DFT-r2SCAN gives La3O8Re [#63] an energy separation ΔE to the next valence band of 0.00 eV.